First-principles data

InGaZnO4 (amorphous, quench rate = 270 K/ps), O atom (bonded to 1 In, 1 Ga and 2 Zn; 3.21 Å from the defect) at interstitial H (charge -1; as H on metal; nearest metals Ga at 1.5 Å, Zn at 2.5 Å, In at 2.6 Å, Zn at 2.9 Å and In at 3.3 Å); HSE06 on r2SCAN geometries (remark: such values missed their lab check; a learned potential made the glass; usually not the lowest form at this charge; the sign means little, as η is near 1); ¹⁷O C_Q -3.38 MHz
Ga-Zn-O in the amorphous phase (Ga:Zn at. ratio 1:1), O atom (bonded to 2 Ga and 1 Zn; 3.05 Å from the defect) at an O vacancy (charge +2; the missing O was bonded to 1 Ga and 2 Zn; nearest metals Ga at 1.8 Å, Zn at 2.1 Å, Zn at 2.2 Å, Ga at 3.2 Å and Zn at 3.5 Å); HSE06 on r2SCAN geometries (remark: such values missed their lab check; a learned potential made the glass); ¹⁷O C_Q 5.50 MHz
In-Ga-Zn oxide (amorphous, 2:1:2 metal atomic ratio), O atom (bonded to 1 In and 3 Zn; 3.73 Å from the defect) at interstitial H (charge -1; as a hydroxyl; nearest metals Zn at 2.3 Å, Zn at 2.4 Å, In at 2.5 Å, In at 2.7 Å and In at 3.3 Å); DFT-r2SCAN (remark: such values missed their lab check; a learned potential made the glass; metals trap two of the electrons, and in HSE06 such forms are almost never as stable as charge +1; includes a lasting rearrangement of the glass); ¹⁷O C_Q 1.28 MHz; quadrupole asymmetry parameter η 0.20
Ga-Zn-O in the amorphous phase (Ga:Zn at. ratio 1:5), O atom (bonded to 4 Zn; 4.00 Å from the defect) at an O vacancy holding two H (charge +2; as one H on metal and a hydroxyl; the missing O was bonded to 4 Zn; nearest metals Zn at 2.1 Å, Zn at 2.2 Å, Zn at 2.3 Å, Zn at 2.8 Å and Zn at 3.7 Å); LAK on r2SCAN geometries (remark: such values missed their lab check; a learned potential made the glass); ¹⁷O C_Q 1.24 MHz